Simulation summary

We ran r2SCAN on CaRhZn2Ga (space group Imm2) and found that its small-sphere absorption in water over the 400–700 nm range is 24 μm²/μm³ and its small-sphere absorption in water over the 700–1350 nm range is 5.0 μm²/μm³.
We ran r2SCAN on L12 Pd3Pt and found that its Pd 4d PDOS per atom integrated over occupied states is 9.2, its centre of gravity of the occupied Pd 4d states with respect to the Fermi energy is -2.70 eV, its Pt 5d PDOS per atom integrated over occupied states is 8.9 and its centre of gravity of the occupied Pt 5d states with respect to the Fermi energy is -2.98 eV.
When Sc2IrZn16 (space group R3m) is calculated with r2SCAN, the average volume per atom is 14.9 Å³ per atom.
When YZrAs2 (space group R-3m) is calculated with r2SCAN, the ρλ figure of merit along the worst transport axis is 16.6 ×10⁻¹⁶ Ω m².
When ZnInGa5 (space group P4/mmm) is calculated with r2SCAN (remark: metallic, and in good metals electrons carry most of the heat), the Pugh's ductility index (B/G) is 6.18, the v_l is 3.16 km s⁻¹, the transverse elastic wave velocity v_t is 1.15 km s⁻¹, the average speed of sound is 1.31 km s⁻¹, the Debye temperature is 145 K and the minimum lattice thermal conductivity is 0.42 W/(m·K).
We ran r²SCAN+rVV10 on BiScS2 (space group P1) and found that its average volume per atom is 25.1 Å³ per atom.
We ran r²SCAN+U on ZrV3O9 (space group Cc) and found that its T_C is 4.6 K, its MFA critical temperature T_c is 7.9 K, its T_CW is 7.9 K, its magnon bandwidth is 7.7 meV, its stiffness constant D in the magnon dispersion E = Dq² is 15 meV Å² and its A_exch is 0.03 pJ/m.
When Ba8Rh3Pt (space group R-3m) is calculated with r²SCAN+rVV10, the bulk modulus B is 13 GPa.
When Ba8Au5 (space group C2/m) is calculated with r2SCAN, the electronic DOS at the Fermi energy is 0.80 per eV per atom.
When Tl2GeF7 (space group P1) is calculated with r2SCAN, the theoretical band gap E_g is 3.11 eV.
When C7H5NO5Pb (space group P21/c) is calculated with r²SCAN+rVV10, the electron effective mass m_e* at 3° from a is 1.4 m0, the conduction-band effective mass at 3° from the normal to the (001) plane is 4.8 m0 and the effective electron mass in the b direction is 18 m0.
We ran r2SCAN on ScHf2Zn3 (space group P4/mmm) and found that its Im ε_inter at ħω = 3 eV is 13 and its Im ε_inter at ħω = 5 eV is 7.0.